Simulation summary

MS-PBEl predicts that AlAg2Sr (space group R-3m) has a computed VBM–CBM gap of 0.00 eV.
DFT-HSE06 predicts that Ca2In3GaTe8 (space group Pm) (+2.4% biaxial strain in the (010) plane) has a computed VBM–CBM gap of 1.50 eV.
LDA (VWN) gives MoNbSi (space group Ima2) a computed VBM–CBM gap of 0.00 eV.
TM predicts that Ga3PtBa (space group I4mm) has a computed VBM–CBM gap of 0.00 eV.
DFT (LDA) gives SrBa4Te5 (space group R-3m) (ε_[0001] = +3.6%, uniaxial) a computed VBM–CBM gap of 1.48 eV.
DFT-HSE06 gives MgCa2Se3 (space group Cc) a computed VBM–CBM gap of 3.86 eV.
DD-RSH-CAM gives In2AgNaS4 (space group I-4) (at the lattice parameters of NaAgGa2S4) a computed VBM–CBM gap of 3.05 eV.
DFT-HSE06 gives Al5CoTa (space group P4/mmm) a computed VBM–CBM gap of 0.00 eV.
HSE06+D3 gives YClIBr (space group C2) a computed VBM–CBM gap of 4.38 eV.
DFT-HSE06 gives Pb4Mg2S3Se3 (space group Cm) a computed VBM–CBM gap of 1.00 eV.
mBJ predicts that hexagonal H4NF (at p = 3 GPa) (remark: doubtful: the run may have ended in a false, metastable or unconverged electronic or spin state) has a computed VBM–CBM gap of 11.92 eV.
r2SCAN+SOC gives Zr6PtIn (space group Pm-3) a computed VBM–CBM gap of 0.00 eV.
DFT-PBEsol predicts that GaIn4P4Sb (space group Imm2) (at p = 6 GPa) has a computed VBM–CBM gap of 0.41 eV.
HSE06+D3(BJ) predicts that PtTiS2Se2 (space group P-3m1) (at p = 3 GPa) has a computed VBM–CBM gap of 0.00 eV.
DFT (LDA) gives NiHf5 (space group P4/mmm) (at the lattice parameters of Hf5Pd) a computed VBM–CBM gap of 0.00 eV.
WC predicts that SrBaTe2 (space group R3m) has a computed VBM–CBM gap of 1.54 eV.
DFT-PBEsol gives CdMgO2 (space group R3m) (at p = 2 GPa) a computed VBM–CBM gap of 0.70 eV.
PBEsol+DMFT predicts that Pt2NiSe6 (space group R-3) has a computed VBM–CBM gap of 0.00 eV.
DFT-HSE06 predicts that CdPb3Se4 (space group R-3m) has a computed VBM–CBM gap of 0.82 eV.
DFT-HSE06 predicts that CoTe5 (space group P2/m) (at p = 2 GPa) has a computed VBM–CBM gap of 0.00 eV.
DFT-HSE06 predicts that InN (space group F-43m) has a computed VBM–CBM gap of 0.47 eV. When it is measured, the band gap is 0.61 eV (zincblende, direct).
DFT-HSE06 predicts that ferroelectric orthorhombic HfO2 (at p = 2.5 GPa) has a computed VBM–CBM gap of 6.08 eV. Measurements on HfO2 (phase not stated) at ambient pressure find a band gap of 5.68 eV (approximate value).
DFT-r2SCAN gives MgCaLi2Br4Cl2 (space group P1) (ε_[010] = -1%, uniaxial) a computed VBM–CBM gap of 5.46 eV.
DFT-HSE06 predicts that In2AuAgZr8 (space group C2/m) (biaxially strained by +3% in the (001) plane) has a computed VBM–CBM gap of 0.00 eV.